ZrTaAlC (P6̄m2, No. 187)
functional: r2SCAN meta-GGA
resistivity at 300 K: 39.5 μΩ cm

Ga5P3Sb2 (Imm2)
functional: SOGGA11
density of states within about 0.2 eV of the Fermi level: 0.028 states/eV per atom

Ti₆N (P3̄1m, No. 162), +1.5% biaxial strain in the (0001) plane
functional: PET-OMat-S (machine-learned potential)
remark: without LO-TO splitting
top optical phonon: 535 cm⁻¹

InAgCu₂Sn₈ (I4/mmm, No. 139)
functional: HSE12s
calculated band gap: 0.00 eV